We ran r²SCAN on interstitial H near the interface of Al2O3 on In-terminated InAs(001) (0.1 Å into the amorphous Al2O3 from interface 2, the lower cation-terminated (001) face of InAs against Al2O3, bonded to 1 O at charge +1, bonded to 1 O at charge -1) (remark: one site in one model; shallow levels aren't counted; includes a wider rearrangement of the stack) and found that its stable charge state q for E$_{F}$ anywhere in the InAs band gap is 1 e.